First-principles data

[r2SCAN] amorphous GaZnO_x (Ga/Zn = 2/1), Ga atom (bonded to 4 O; 2.37 Å from the defect) at interstitial H (charge -1; as a hydroxyl; nearest metals Ga at 2.4 Å, Zn at 2.4 Å, Ga at 2.7 Å, Ga at 2.9 Å and Ga at 2.9 Å) (remark: not checked against measurements; a learned potential made the glass; metals trap two of the electrons, and in HSE06 such forms are almost never as stable as charge +1; includes a lasting rearrangement of the glass; without the cell's charged background, about 0.2 eV higher per unit of positive charge; with the core hole its sign may differ): initial-state Ga 1s binding-energy shift (relative to its element's mean in the defect-free film) = 0.65 eV, initial-state Ga 1s binding-energy shift (relative to the same atom without the defect) = 0.74 eV
[r2SCAN] low-density a-InGaZnO4 model with ρ = 4.75 g·cm⁻³, Ga atom (bonded to 5 O; to 4 O without the defect; 2.75 Å from the defect) at an O vacancy (charge +2; the missing O was bonded to 1 In and 2 Ga; nearest metals In at 2.0 Å, Ga at 2.7 Å, Ga at 3.0 Å, Ga at 3.2 Å and Ga at 3.7 Å) (remark: not checked against measurements; a learned potential made the glass; includes a lasting rearrangement of the glass; without the cell's charged background, about 0.2 eV higher per unit of positive charge; with the core hole its sign may differ): initial-state Ga 1s binding-energy shift (relative to its element's mean in the defect-free film) = 0.15 eV, initial-state Ga 1s binding-energy shift (relative to the same atom without the defect) = -0.08 eV
[r2SCAN] amorphous In-Ga-Zn oxide (In:Ga:Zn = 3:1:2), Ga atom (neighbours O at 1.83, 1.86, 1.90 and 1.91 Å; nearest metal In at 3.23 Å), defect-free, quenched sample 5 (remark: not checked against measurements; a learned potential made the glass): initial-state Ga 1s binding-energy shift (relative to its element's mean in the defect-free film) = -0.07 eV
[r2SCAN] non-crystalline In–Ga–Zn oxide with [In]:[Ga]:[Zn] = 1:3:6, Ga atom (bonded to 4 O; 2.40 Å from the defect) at interstitial H (charge -1; as H on metal; nearest metals Zn at 1.6 Å, Ga at 2.4 Å, Zn at 2.8 Å, Zn at 2.9 Å and Zn at 3.0 Å) (remark: not checked against measurements; a learned potential made the glass; usually not the lowest form at this charge; without the cell's charged background, about 0.2 eV higher per unit of positive charge; with the core hole its sign may differ): initial-state Ga 1s binding-energy shift (relative to its element's mean in the defect-free film) = -0.09 eV, initial-state Ga 1s binding-energy shift (relative to the same atom without the defect) = 0.08 eV
[r2SCAN] non-crystalline In–Ga–Zn oxide with [In]:[Ga]:[Zn] = 1:3:2, Ga atom (bonded to 4 O; 3.98 Å from the defect) at interstitial H (charge +1; as a hydroxyl; nearest metals Ga at 2.3 Å, Zn at 2.4 Å, Zn at 2.7 Å, Zn at 2.7 Å and Ga at 3.2 Å) (remark: not checked against measurements; a learned potential made the glass; without the cell's charged background, about 0.2 eV higher per unit of positive charge; with the core hole its sign may differ): initial-state Ga 1s binding-energy shift (relative to its element's mean in the defect-free film) = 0.44 eV, initial-state Ga 1s binding-energy shift (relative to the same atom without the defect) = 0.03 eV
[r2SCAN] non-crystalline In–Ga–Zn oxide with [In]:[Ga]:[Zn] = 1:2:1, Ga atom (bonded to 4 O; 3.81 Å from the defect) at an O vacancy holding two H (charge +2; as one H on metal and a hydroxyl; the missing O was bonded to 2 In, 1 Ga and 1 Zn; nearest metals Zn at 2.0 Å, Ga at 2.1 Å, In at 2.5 Å, In at 2.9 Å and Ga at 3.2 Å) (remark: not checked against measurements; a learned potential made the glass; without the cell's charged background, about 0.2 eV higher per unit of positive charge; with the core hole its sign may differ): initial-state Ga 1s binding-energy shift (relative to its element's mean in the defect-free film) = -0.08 eV, initial-state Ga 1s binding-energy shift (relative to the same atom without the defect) = -0.06 eV
[r2SCAN] amorphous-phase Ga2O3, Ga atom (bonded to 5 O; 2.39 Å from the defect) at an O vacancy (charge +2; the missing O was bonded to 3 Ga; nearest metals Ga at 2.1 Å, Ga at 2.4 Å, Ga at 3.0 Å, Ga at 3.2 Å and Ga at 3.5 Å) (remark: not checked against measurements; a learned potential made the glass; the structure isn't a minimum in HSE06; includes a lasting rearrangement of the glass; without the cell's charged background, about 0.2 eV higher per unit of positive charge; with the core hole its sign may differ): initial-state Ga 1s binding-energy shift (relative to its element's mean in the defect-free film) = 0.08 eV, initial-state Ga 1s binding-energy shift (relative to the same atom without the defect) = 0.10 eV
[r2SCAN] amorphous In-Ga-Zn oxide (In:Ga:Zn = 2:1:1), Ga atom (bonded to 4 O; 2.56 Å from the defect) at interstitial H (charge +1; as a hydroxyl; nearest metals In at 2.4 Å, In at 2.5 Å, Ga at 2.6 Å, In at 2.8 Å and In at 3.0 Å) (remark: not checked against measurements; a learned potential made the glass; without the cell's charged background, about 0.2 eV higher per unit of positive charge; with the core hole its sign may differ): initial-state Ga 1s binding-energy shift (relative to its element's mean in the defect-free film) = 0.29 eV, initial-state Ga 1s binding-energy shift (relative to the same atom without the defect) = 0.10 eV
[r2SCAN] amorphous In-Ga-Zn oxide (In:Ga:Zn = 3:2:1), Ga atom (neighbours O at 1.82, 1.85, 1.87 and 1.88 Å; nearest metal In at 3.04 Å), defect-free, quenched sample 1 (remark: not checked against measurements; a learned potential made the glass): initial-state Ga 1s binding-energy shift (relative to its element's mean in the defect-free film) = -0.03 eV
[r2SCAN] amorphous InGaO_x (In/Ga = 1/1), Ga atom (bonded to 4 O; to 5 O without the defect; 2.25 Å from the defect) at an O vacancy (charge 0; the missing O was bonded to 2 In and 1 Ga; nearest metals In at 1.6 Å, In at 1.8 Å, Ga at 2.2 Å, Ga at 3.6 Å and Ga at 3.7 Å) (remark: not checked against measurements; a learned potential made the glass; with the core hole its sign may differ): initial-state Ga 1s binding-energy shift (relative to its element's mean in the defect-free film) = 0.41 eV, initial-state Ga 1s binding-energy shift (relative to the same atom without the defect) = 0.58 eV
[r2SCAN] amorphous GaZnO_x (Ga/Zn = 5/1), Ga atom (bonded to 4 O; 2.91 Å from the defect) at an O vacancy (charge +2; the missing O was bonded to 1 Ga and 2 Zn; nearest metals Ga at 2.3 Å, Zn at 2.9 Å, Ga at 2.9 Å, Zn at 2.9 Å and Ga at 3.3 Å) (remark: not checked against measurements; a learned potential made the glass; without the cell's charged background, about 0.2 eV higher per unit of positive charge; with the core hole its sign may differ): initial-state Ga 1s binding-energy shift (relative to its element's mean in the defect-free film) = 0.47 eV, initial-state Ga 1s binding-energy shift (relative to the same atom without the defect) = 0.16 eV
[r2SCAN] amorphous InGaO_x (In/Ga = 1/5), Ga atom (neighbours O at 1.89, 1.92, 2.01 and 2.08 Å; H at 1.53 Å; nearest metal Ga at 2.77 Å; 1.53 Å from the defect) at an O vacancy holding two H (charge 0; as two H on metals; the missing O was bonded to 3 Ga; nearest metals Ga at 2.0 Å, Ga at 2.0 Å, Ga at 2.5 Å, Ga at 3.2 Å and Ga at 3.6 Å) (remark: not checked against measurements; a learned potential made the glass; with the core hole its sign may differ): initial-state Ga 1s binding-energy shift (relative to its element's mean in the defect-free film) = -0.51 eV, initial-state Ga 1s binding-energy shift (relative to the same atom without the defect) = -0.44 eV
[r2SCAN] non-crystalline In–Ga–Zn oxide with [In]:[Ga]:[Zn] = 3:1:1, Ga atom (bonded to 4 O; to 5 O without the defect; 2.52 Å from the defect) at interstitial H (charge -1; as a hydroxyl; nearest metals Zn at 2.5 Å, Ga at 2.5 Å, Zn at 2.5 Å, In at 2.6 Å and In at 2.8 Å) (remark: not checked against measurements; a learned potential made the glass; it may ionize in a larger cell; metals trap two of the electrons, and in HSE06 such forms are almost never as stable as charge +1; includes a lasting rearrangement of the glass; without the cell's charged background, about 0.2 eV higher per unit of positive charge; with the core hole its sign may differ): initial-state Ga 1s binding-energy shift (relative to its element's mean in the defect-free film) = 0.20 eV, initial-state Ga 1s binding-energy shift (relative to the same atom without the defect) = 0.14 eV